O6SbSr2Y in P21/c, No. 14, nitrogen substituting for oxygen, atomic position 4e: 0.27, 0.7, 0.04 by r²SCAN with HSE06 band edges -> transition level above valence band (+1/0) 1.52 eV, transition level below conduction band (+1/0) 4.25 eV, transition level above valence band (0/-1) 2.52 eV, transition level below conduction band (0/-1) 3.26 eV
Ag2HgI4(0 0 1) surface in I-4, No. 82, outermost layer half a plane of Ag, subsurface 2 I, from the bulk band edges by r²SCAN+rVV10 -> electron affinity 4.66 eV
La2NiIrZn4 in Amm2, (010) surface, ending in La2NiIrZn4 over La2NiIrZn4 by DFT (r2SCAN) -> surface energy 1.25 J/m²
Ba2Sc2(B2O5)(BO3)2 in C2/c, neutral O vacancy, site 4e at 0 0.58 0.25, O-rich by DFT (r2SCAN) -> unrelaxed formation energy 6.80 eV, change of net moment 0.0 μB